Computed values

DFT-r2SCAN run on Ca7BeNb8F48 in P1 finished: bulk modulus B = 8 GPa
r2SCAN+rVV10 run on MnIn16Ga18SiAs36 in Pm finished: bulk modulus B = 67 GPa
r2SCAN+rVV10 run on Ba5Ru2O9Cl2 in P63/mmc finished: bulk modulus B = 60 GPa
DFT-r2SCAN run on ZrGa2Al in I4/mmm finished: bulk modulus B = 108 GPa
DFT-r2SCAN run on Ca2VO4Cl in Pbcm finished: bulk modulus B = 64 GPa
r2SCAN+rVV10 run on CsRh14Te2 in P4/mmm finished: bulk modulus B = 114 GPa
DFT-r2SCAN run on Sr3Ca3CuNi4O15 in R3 finished: bulk modulus B = 117 GPa
DFT-r2SCAN run on Zr5Ga4Si in Cmcm finished: bulk modulus B = 127 GPa
r2SCAN+rVV10 run on ScAsO3 in P6322 finished: bulk modulus B = 46 GPa
DFT-r2SCAN run on ErRhS3 in Pnma finished: bulk modulus B = 107 GPa
DFT-r2SCAN run on NiCo2Te6 in C2/m finished: bulk modulus B = 72 GPa
DFT-r2SCAN run on Y4Hf4N7 in P-3m1 finished: bulk modulus B = 200 GPa
DFT-r2SCAN run on Rb2SrTaO3F3 in R3m finished: bulk modulus B = 69 GPa
DFT-r2SCAN run on LaCuSb2 in P4/nmm finished: bulk modulus B = 54 GPa
DFT-r2SCAN run on Ba4Y3F17 in R-3 finished: bulk modulus B = 85 GPa
r2SCAN+U run on MgVO2 in R-3m finished: bulk modulus B = 175 GPa
DFT-r2SCAN run on Nb4Rh17Te4 in Amm2 finished: bulk modulus B = 135 GPa
r2SCAN+rVV10 run on GeTa2O6 in P-1 finished: bulk modulus B = 135 GPa
DFT-r2SCAN run on cubic ZnS finished: bulk modulus B = 78 GPa; vs expt.: bulk modulus = 76.37 GPa (zincblende)
DFT-r2SCAN run on Ge2MoN4 in P21/m finished: bulk modulus B = 184 GPa
r2SCAN+U run on YMnO3 in P63cm finished: bulk modulus B = 165 GPa
DFT-r2SCAN run on LuAuO2 in P63/mmc finished: bulk modulus B = 134 GPa
DFT-r2SCAN run on SrCa3Sn6Ge2P8 in R-3m finished: bulk modulus B = 50 GPa
r2SCAN+rVV10 run on InBr in Cmcm finished: bulk modulus B = 21 GPa